compound & case & theory & remark & result \\
\hline
amorphous mixed oxide of indium, gallium and zinc in the atomic proportions 2:3:1 & O atom (bonded to 1 In, 1 Ga and 1 Zn at 1.80 to 2.32 Å), defect-free, melt-quenched sample 1 & HSE06 on r2SCAN geometries & such values missed their lab check; a learned potential made the glass & ¹⁷O quadrupole coupling constant (C_Q) -4.92 MHz \\
the gas-phase insertion ScCl3 + SiF2 → Sc(SiClF2)Cl2 & - & ωB97M-V on a saddle from the learned potential OrbMol-v2 & not checked against measurements; DFT didn't confirm this saddle & zero-point-exclusive TS energy relative to the reactants at infinite separation (S = 0 path, elementary step 2 of 2) -93.2 kJ/mol \\
Ru(0001) + (2×2)-O_hcp at θ = 1/4 & MoO2Cl2 adsorbed, supercell area of 1.01 nm² & r2SCAN+rVV10 & not checked against measurements & ΔE_ads for the molecularly adsorbed state (negative = stable) -2.50 eV \\
the gas-phase dissociation BCl3(PMe3) → BCl3 + PMe3 & - & B2GP-PLYP-D3(BJ)//ωB97X-D3(BJ) & not checked against measurements & bond dissociation energy (BDE) at 0 K 1.34 eV \\